Calculated properties

When HfWC2 [R-3m] is calculated with r2SCAN, the density is 14.25 g/cm³, the energy above competing phases is 129 meV/atom, the cohesive energy is 7.89 eV/atom and the states at Fermi level is 0.26 per eV per atom.
We ran r2SCAN on Ra$_2$PdWO$_6$ [Fm$\bar{3}$m] and found that its magnetic moment is 0.00 μB/atom.
We ran r2SCAN on NaSnSb [P3m1] and found that its volume is 32.1 Å³/atom.
We ran a study of an altermagnet's splitting in HSE06 (with r²SCAN+U+rVV10's k-mesh correction) on MnO$_2$ [Pbcn] (remark: from a coarse k-mesh) and found that its mean altermagnetic splitting in HSE06 is 0.059 eV.
When BaPr$_3$O$_4$N [Cmc2$_1$] is calculated with PBE, the density is 6.43 g/cm³ and the energy above competing phases is 27 meV/atom.
When Cs$_4$Rb$_3$Fe$_2$F$_{11}$ [I4mm] is calculated with r²SCAN+U, the formation energy is -2.84 eV/atom.
We ran HSE06 on Y$_3$SbSe$_6$ [C2/m] and found that its calculated band gap is 1.79 eV.
When ordered Hg$_{0.5}$Cd$_{0.5}$F$_2$ [I4$_1$/amd] is calculated with PBE, the calculated least direct gap is 1.61 eV.
We ran HSE06 on CaLaCuS$_3$ [Pmmn] and found that its calculated least direct gap is 0.82 eV.
When AgGaGeTe4 [I-4] is calculated with HSE06+D3, the calculated least direct gap is 1.69 eV, the density is 6.17 g/cm³ and the energy above competing phases is -5 meV/atom.
When Cs2SrPbI6 [P4/mmm] is calculated with HSEsol, the formation energy is -1.43 eV/atom.
When La$_3$Co$_2$Ta$_2$O$_{12}$ [P1] is calculated with PBE, the largest atomic moment is 2.63 μB, the magnetisation is 0.00 T, the size of the spin polarisation at Fermi level is 0.0 % and the lead of parallel spins over the best other order is -16 meV per magnetic atom.